Computed values

When the (110) surface plane of RbBr (rubidium bromide) [Pm-3m] (slab thickness = 22.4 Å) is calculated with RPBE (remark: doubtful: it includes the strain energy of another functional's geometry), the surface energy is 0.02 J/m2.
We ran DFT-PBE on HfSnS4(110) surface [Imma] (slab thickness = 7.8 Å) and found that its electron affinity is 5.36 eV.
When CdZnSSe(11-20) surface [P3m1] (slab thickness = 6.1 Å) is calculated with DFT-PBEsol, the electron affinity is 3.89 eV.
When Cs2SnBrCl2I3 [Cm] is calculated with DFT (LDA), the mean electron mass is 0.35 m_e.
We ran DFT-PBEsol on a gallium-on-gold substitution in L12 AuAg3 [Pm-3m] (1 out of 8) and found that its substitution energy is 0.04 eV.
When L10 NiCu(110) surface (slab thickness = 3.5 Å) is calculated with DFT-PBEsol, the work function is 5.01 eV.
We ran SevenNet-l3i5 (machine-learned potential) on neutral hydrogen at an interstitial site in BN (boron nitride) [Fmm2] (in the nitrogen-rich limit, using a cell of 24 atoms) (remark: doubtful: it includes the strain energy of another functional's geometry) and found that its defect formation energy is 1.18 eV.
We ran DFT-PBEsol on GaAlO3(11-20) surface [R-3] (slab thickness = 9.9 Å) (remark: doubtful: it includes the strain energy of another functional's geometry) and found that its surface energy is 1.97 J/m2.
We ran SevenNet-0 (machine-learned potential) on Ta substituting for W (site 1 of 2) in W3MoSi8 [Cmmm] (1 in 9) and found that its substitution energy is 0.00 eV.
We ran DFT-PBE on a neutral germanium-site vacancy in MgGa2GeN4 [I-4] (40 atoms/cell) and found that its net spin moment of the cell is 4.001 μB and its largest spin moment on one atom is 0.536 μB.
When Li3LaPSb(11-20) surface [P3m1] (slab thickness = 8.9 Å) is calculated with DFT-PBE, the surface energy is 0.68 J/m2.
We ran DFT-PBE on GaAl3P2Sb2(11-20) surface [R3m] (slab thickness = 8.3 Å) and found that its ionization energy is 5.07 eV.
When LaZnSbO(100) surface [P4/nmm] (slab thickness = 8.4 Å) is calculated with DFT-PBEsol, the calculated smallest direct gap is 0.511 eV.
When a 2D sheet of WPBr [R3m] (1-layer) is calculated with PBE+D3(BJ), the cleavage energy is 1.01 J/m2.
We ran DFT-r2SCAN on a sheet of MoSTe [Cm] (2 layers) and found that its electron affinity is 4.04 eV.
We ran DFT-PBEsol on LaYTa2O8 [C2] and found that its density is 7.760 g/cm³, its mean distance to the nearest neighbour is 1.978 Å, its lattice constant a is 7.048 Å, its lattice constant b is 11.12 Å, its lattice constant c is 5.085 Å and its β of the conventional cell is 129.6 °.
In the lab, undoped BaZrO3 (cubic perovskite, Pm-3m) shows a band gap of 5.3 eV. We ran DFT-PBE on an arsenic-on-oxygen substitution in cubic barium zirconate [Pm-3m] (4.17% As doping) and found that its calculated widest gap near the Fermi level is 1.497 eV and its calculated gap between filled and empty levels is 0.177 eV.
When a neutral sulfur-on-tin antisite in Pb3SnS4 [P4/mmm] (supercell size: 32 atoms, reference: pure elements) is calculated with MACE-MPA-0 (machine-learned potential), the defect formation energy is 2.54 eV.
When GaAl5P6 [P1] is calculated with r²SCAN0, the calculated widest gap near the Fermi level is 3.352 eV and the calculated gap between filled and empty levels is 3.352 eV.
When ordered CaTe0.5Se0.5 [P4/mmm] is calculated with DFT-PBE, the volume is 29.7 Å³/atom.
We ran PBE+D3(BJ) on As2Sb2SeTe5 [Pm] and found that its calculated smallest direct gap is 0.267 eV.
When Li4ZnCdCl8 [F-43m] is calculated with HSE06+D3(BJ) (remark: doubtful: it includes the strain energy of another functional's geometry), the energy of mixing from Li2ZnCl4 and Li2CdCl4 in the I41/amd structure is 4.516 meV/atom.
We ran PET-OMAD-S+D3(BJ) (machine-learned potential) on a neutral selenium-on-molybdenum antisite (site 1 of 4) in ordered MoSe0.75S1.25 [Cm] (supercell size: 24 atoms, reference: pure elements) and found that its defect formation energy is 5.34 eV.
We ran PET-OMAD-S+D3(BJ) (machine-learned potential) on a 2D sheet of Sn3Se5S [R3] (1-layer) and found that its energy of formation is -0.26 eV/atom.